Computed values

free-standing (001) slab of monoclinic (P21/c) ZrO2 with 6 cation layers, 1 Si (on Zr) per 54 Å² 2×1 cell, clean faces, dopants in the first cation layer / r2SCAN+rVV10 (remark: this method missed its lab check; the doped film is only metastable with the dopants in the middle) / segregation energy from the film's middle (negative if favorable): -1.845 eV per Si